Calculated properties

When ordered Cd0.625Hg0.375S (space group #156) (P3m1 chemical order, 38% hetero-pairs) is calculated with HSE06 hybrid DFT (remark: doubtful: it includes the strain energy of another functional's geometry), the energy difference ΔE with respect to the P3m1 arrangement having 25% dissimilar-atom pairs is 0.253 meV atom⁻¹.